| Formula | Space group | System | Theory | Melting point [K] | measured |
|---|---|---|---|---|---|
| B2 NiGa | - | - | r²SCAN | 1285 | melting point = 1493 K (β, congruent) |
| rocksalt SnTe | Fm-3m | under an applied pressure of 6 GPa | PBEsol | 919.2 | SnTe (rock salt, Fm-3m) at ambient pressure: melting point = 807 °C |